DFT results

MnHf in Fd-3m by r2SCAN → average net Bader charge per Hf atom 0.77 e, average net Bader charge per Mn atom -0.77 e
Mn2CoO4 in P1 by r2SCAN+U → average net Bader charge per Co atom 1.43 e, average net Bader charge per Mn atom 1.78 e, average net Bader charge per O atom -1.25 e
HgCuCs2Br6 in I4/mmm by r2SCAN+U+rVV10 → average net Bader charge per Cs atom 0.86 e, average net Bader charge per Cu atom 0.78 e, average net Bader charge per Hg atom 0.71 e, average net Bader charge per Br atom -0.54 e
Al8Ga in I4/mmm by r2SCAN → average net Bader charge per Ga atom -0.85 e, average net Bader charge per Al atom 0.11 e
Au4La3Si4 in Immm by r2SCAN → average net Bader charge per La atom 1.62 e, average net Bader charge per Au atom -1.15 e, average net Bader charge per Si atom -0.06 e
PaBiY2O8 in P2/m by r2SCAN → average net Bader charge per Y atom 2.27 e, average net Bader charge per Bi atom 2.52 e, average net Bader charge per Pa atom 2.98 e, average net Bader charge per O atom -1.26 e
Ni5SbAs in P4/mmm by r2SCAN → average net Bader charge per Ni atom 0.00 e, average net Bader charge per Sb atom 0.25 e, average net Bader charge per As atom -0.26 e
LaYGa2 in Amm2 by r2SCAN → average net Bader charge per La atom 1.28 e, average net Bader charge per Y atom 1.55 e, average net Bader charge per Ga atom -1.42 e
SnPa2S6 in C2/c by r2SCAN+rVV10 → average net Bader charge per Pa atom 2.33 e, average net Bader charge per Sn atom 1.22 e, average net Bader charge per S atom -0.98 e
MnCr5V6 in Immm by r2SCAN → average net Bader charge per V atom 0.49 e, average net Bader charge per Cr atom -0.42 e, average net Bader charge per Mn atom -0.84 e
lithium niobite (NbLiO2) by r2SCAN → average net Bader charge per Li atom 0.91 e, average net Bader charge per Nb atom 1.79 e, average net Bader charge per O atom -1.35 e
FrK2TaTe4 in I-42m by r2SCAN+rVV10 → average net Bader charge per Fr atom 0.75 e, average net Bader charge per K atom 0.82 e, average net Bader charge per Ta atom 1.48 e, average net Bader charge per Te atom -0.97 e
Li3LuP2 in P-3m1 by r2SCAN → average net Bader charge per Li atom 0.85 e, average net Bader charge per Lu atom 1.82 e, average net Bader charge per P atom -2.19 e
monoclinic SrC2 by r2SCAN → average net Bader charge per Sr atom 1.59 e, average net Bader charge per C atom -0.80 e
IrLa4 in Cmce by r2SCAN → average net Bader charge per La atom 0.57 e, average net Bader charge per Ir atom -2.29 e
Cd4CaO5 in I4/m by r2SCAN → average net Bader charge per Ca atom 1.56 e, average net Bader charge per Cd atom 1.23 e, average net Bader charge per O atom -1.30 e
MgPb2SrCl8 in P2/m by r2SCAN+rVV10 → average net Bader charge per Sr atom 1.64 e, average net Bader charge per Pb atom 1.35 e, average net Bader charge per Mg atom 1.75 e, average net Bader charge per Cl atom -0.76 e
Zn16Nb in Cmcm by r2SCAN → average net Bader charge per Nb atom 0.83 e, average net Bader charge per Zn atom -0.05 e
Ag3Mg3Sc2 in R3m by r2SCAN → average net Bader charge per Sc atom 1.44 e, average net Bader charge per Mg atom 1.26 e, average net Bader charge per Ag atom -2.22 e
Ba3Al2(HPO3)6 in R-3 by r2SCAN → average net Bader charge per Ba atom 1.70 e, average net Bader charge per Al atom 2.63 e, average net Bader charge per H atom -0.60 e, average net Bader charge per P atom 3.68 e, average net Bader charge per O atom -1.60 e
TiTa14Ru in Cmmm by r2SCAN → average net Bader charge per Ti atom 1.02 e, average net Bader charge per Ta atom 0.04 e, average net Bader charge per Ru atom -1.58 e
CsIn2Br3 in Pmc21 by r2SCAN+rVV10 → average net Bader charge per Cs atom 0.83 e, average net Bader charge per In atom 0.67 e, average net Bader charge per Br atom -0.73 e
RbTl2Ni2F7 in I4/mmm by r2SCAN+U → average net Bader charge per Rb atom 0.90 e, average net Bader charge per Tl atom 0.87 e, average net Bader charge per Ni atom 1.49 e, average net Bader charge per F atom -0.80 e
Cu5Cs2Se4 in Cmcm by r2SCAN → average net Bader charge per Cs atom 0.78 e, average net Bader charge per Cu atom 0.35 e, average net Bader charge per Se atom -0.83 e
MnInGaS4 in R3m by r2SCAN+rVV10 → average net Bader charge per Mn atom 1.20 e, average net Bader charge per In atom 1.44 e, average net Bader charge per Ga atom 1.29 e, average net Bader charge per S atom -0.98 e
PaBa2Cs3S6 in C2/m by r2SCAN+rVV10 → average net Bader charge per Cs atom 0.79 e, average net Bader charge per Ba atom 1.47 e, average net Bader charge per Pa atom 2.37 e, average net Bader charge per S atom -1.28 e
LaAgGa in P-6m2 by r2SCAN → average net Bader charge per La atom 1.46 e, average net Bader charge per Ag atom -0.83 e, average net Bader charge per Ga atom -0.64 e
Li4PN3 in Cc by r2SCAN → average net Bader charge per Li atom 0.88 e, average net Bader charge per P atom 3.18 e, average net Bader charge per N atom -2.23 e
In3PdY4 in P4/mmm by r2SCAN → average net Bader charge per Y atom 1.47 e, average net Bader charge per Pd atom -1.79 e, average net Bader charge per In atom -1.37 e
RhY5Te4 in I4/mmm by r2SCAN+rVV10 → average net Bader charge per Y atom 1.64 e, average net Bader charge per Rh atom -2.23 e, average net Bader charge per Te atom -1.49 e
anti-B-sesquioxide-type Mg3N2 in C2/m by r2SCAN → average net Bader charge per Mg atom 1.66 e, average net Bader charge per N atom -2.50 e
Rh2Ni6Cr3 in P-1 by r2SCAN → average net Bader charge per Cr atom 0.77 e, average net Bader charge per Ni atom -0.23 e, average net Bader charge per Rh atom -0.47 e